Compound & Functional & Remark & Result \\
\hline
gas-phase reaction LaBr → La + Br & ωB97M-V//PBE0-D3(BJ) & not checked against measurements; spin-contaminated; a ground state's spin is unsure; spin-orbit coupling is treated only roughly & enthalpy of bond dissociation at 298 K 429.1 kJ mol⁻¹; ΔGr at 298 K and 1 bar 403 kJ mol⁻¹; ΔGr at 500 K and 1 bar 384 kJ mol⁻¹; ΔGr at 700 K and 1 bar 365 kJ mol⁻¹ \\
gas-phase reaction SnMe3(SH) → SnMe3 + SH & CCSD(T)//PBE0-D3(BJ) & not checked against measurements & enthalpy of bond dissociation at 298 K 323.5 kJ mol⁻¹ \\
gas-phase reaction Fe(C2H4)(CO)4 → Fe(CO)4 + C2H4 & CCSD(T)//PBE0-D3(BJ) & a ground state's spin is unsure; a large T1 diagnostic & enthalpy of bond dissociation at 298 K 161.2 kJ mol⁻¹ \\
gas-phase reaction Ti(NMe2)4(PH3) → Ti(NMe2)4 + PH3 & PBE0-D3(BJ) & not checked against measurements; a ligand is only loosely held & enthalpy of bond dissociation at 298 K 12.7 kJ mol⁻¹; reaction entropy at a temperature of 298 K and a pressure of 1 bar 123 J/(mol K) \\
gas-phase reaction SeCl(NEt2) → SeCl + NEt2 & ωB97M(2)//PBE0-D3(BJ) & not checked against measurements & enthalpy of bond dissociation at 298 K 237.5 kJ mol⁻¹ \\
gas-phase reaction Te(vinyl)2 → Te(vinyl) + vinyl & r2SCAN-D4//PBE0-D3(BJ) & not checked against measurements & enthalpy of bond dissociation at 298 K 239.0 kJ mol⁻¹ \\
gas-phase reaction GaMe2(NMe2) → GaMe(NMe2) + Me & CCSD(T)//PBE0-D3(BJ) & not checked against measurements & enthalpy of bond dissociation at 298 K 324.0 kJ mol⁻¹ \\
gas-phase reaction SiH2(NHMe2) → SiH2 + HNMe2 & r2SCAN-D4//PBE0-D3(BJ) & not checked against measurements & enthalpy of bond dissociation at 298 K 152.7 kJ mol⁻¹ \\